formula & space group & method & result \\
\hline
orthorhombic LiO$_{2}$ & - & r2SCAN meta-GGA & hole effective mass along [010] 1.3 m_e; hole eff. mass (a direction) 3.8 m_e; m$_{h}$* along c 5.6 m_e \\
Ba$_{2}$Al$_{3}$O$_{6}$F & P-1 & r2SCAN meta-GGA & hole effective mass along [010] 6.2 m_e; m$_{h}$ at 4° to the (001) plane normal 7.1 m_e; hole effective mass at 14 degrees from the crystallographic a direction 16 m_e \\
LiCaLaS3 & Pnma & r2SCAN meta-GGA & m$_{h}$* along c 0.71 m_e; hole eff. mass (a direction) 0.99 m_e; hole effective mass along [010] 3.0 m_e \\
C$_{16}$H$_{15}$BrCl$_{3}$NO$_{2}$ & P-1 & r2SCAN+rVV10 & m*$_{h}$ (20° off [01−1]) 26 m_e; m*$_{h}$ (9° off [1−1−1]) 39 m_e \\
SrAg$_{2}$Te$_{2}$ & Pnma & r2SCAN+rVV10 & hole effective mass along [010] 0.21 m_e; hole eff. mass (a direction) 2.3 m_e; m$_{h}$* along c 4.7 m_e \\
Zr$_{2}$TiSe$_{6}$ & C2/m & r2SCAN+rVV10 & m$_{h}$ at 26° to the (001) plane normal 0.31 m_e; hole effective mass along [010] 0.34 m_e; m*$_{h}$ (2° off [10−1]) 0.46 m_e \\
Ga2O3 & Cmc21 & r2SCAN meta-GGA & hole effective mass along [010] 6.1 m_e; hole eff. mass (a direction) 8.4 m_e; m$_{h}$* along c 11 m_e \\
CsCu$_{2}$Br$_{3}$ & Cmcm & r2SCAN+rVV10 & hole eff. mass (a direction) 2.2 m_e; hole effective mass along [010] 3.0 m_e; m$_{h}$* along c 3.3 m_e \\
ZnGeO$_{3}$ & Pmma & r2SCAN meta-GGA & hole effective mass along [010] 0.67 m_e; hole eff. mass (a direction) 3.6 m_e; m$_{h}$* along c 10 m_e \\
C$_{7}$H$_{8}$KNO$_{3}$ & P2$_{1}$/c & r2SCAN+rVV10 & m$_{h}$* along c 7.3 m_e; hole effective mass along [010] 18 m_e \\
FeCl$_{2}$·2H$_{2}$O & C2/m & r2SCAN+U+rVV10 & hole effective mass at 2 degrees from the crystallographic c direction 8.2 m_e; hole mass 2° off the bc-plane normal 36 m_e \\
Rb3PdO2 & Pnnm & r2SCAN+rVV10 & hole eff. mass (a direction) 6.5 m_e; m$_{h}$* along c 10 m_e; hole effective mass along [010] 17 m_e \\
AgNbS$_{3}$ & P-1 & r2SCAN+rVV10 & hole effective mass at 3 degrees from the crystallographic a direction 0.16 m_e; hole effective mass at 6 degrees from the crystallographic c direction 1.7 m_e; effective mass of holes at 6° to the ac-plane normal 12 m_e \\
TlIO$_{2}$Cl$_{2}$ & Cmcm & r2SCAN+rVV10 & hole eff. mass (a direction) 0.21 m_e; hole effective mass along [010] 1.5 m_e; m$_{h}$* along c 3.7 m_e \\
Rb$_{3}$K$_{2}$TlF$_{6}$ & C2/m & r2SCAN meta-GGA & hole effective mass along [010] 1.7 m_e; m$_{h}$* along c 12 m_e \\
MgTiNi2Sb2 & I-42d & r2SCAN meta-GGA & m$_{h}$ (∥ ab) 0.85 m_e; m$_{h}$* along c 0.84 m_e \\